DFT results

Formula	Space group	Case	Method	Remark	Fraction of the adsorbate-free film's ballistic conductance along the same lattice direction
Al3Sc (scandium trialuminide)	Pm-3m, cubic	freestanding 0.71 nm (111) film, 3 atomic layers thick, top surface covered by an ordered chlorine overlayer at 3.5 atoms nm⁻², T = 300 K, current ∥ [1-21]	RPBE on rescaled r2SCAN geometries	not checked against measurements; for the clean film: very sensitive to the Fermi level	1.04
Co	P63/mmc	free-standing 0.79 nm thick (0001) film, 4 atomic layers, with 9.6 H atoms/nm² adsorbed in an ordered layer on the top face, 300 K, current along [11-20]	DFT (PBEsol)	not checked against measurements; for the clean film: a lower magnetic state may have been missed	0.842
TaAs (tantalum arsenide)	I41md, tetragonal	freestanding 1.17 nm (001) film, asymmetric slab of 8 atomic layers, ordered N adlayer (8.4 atoms/nm²) on the Ta-terminated top surface, 300 K, transport along the lower-conductivity in-plane <100> direction	DFT (r2SCAN)	not checked against measurements; for the clean film: a lower magnetic state may have been missed; for the clean film: magnetic here, unlike the bulk, perhaps spuriously	1.41